DFT results

At the RPBE level, a (010)-oriented surface of Pr2Rh5B4 (Fmmm) shows an Ead of N using RPBE of -1.17 eV.